{"compound": "RuAl2", "space_group": "No. 63", "method": "PET-OMat-S (machine-learned potential)", "heat of formation [eV/atom]": -0.62}
{"compound": "Sr2RuZnO6", "space_group": "No. 12", "method": "SOGGA", "net magnetic moment μ [Bohr magnetons per atom]": 0.20}
{"compound": "SrPtMnGe2", "space_group": "I-4m2", "method": "MACE-MPA-0 (machine-learned potential)", "remark": "without LO-TO splitting", "highest optical phonon frequency at Γ [cm⁻¹]": 215}
{"compound": "Ag13In3", "space_group": "Amm2", "system": "-1% uniaxial strain along [100]", "method": "DFT-PBEsol", "V/N [A^3/atom]": 17.5}